Calculated properties

We ran PBEsol on Cd1 In2 O6 Si1 (space group R3) and found that its V/N is 11 Å^3/atom.
We ran PBEsol on Ni6Ge2Si (space group P-62m) (+2% biaxial strain in the (0001) plane) (remark: doubtful) and found that its half-trace of the in-plane stress tensor (compression negative) is 1.756 GPa.
When Bi1 La1 Na2 S1 Se3 (space group Pm) is calculated with PBEsol, the V/N is 26 Å^3/atom.
When C1 Hf2 N3 Ti2 (space group Cmmm) is calculated with PBEsol, the formation energy from the elements is -1.6 eV per atom.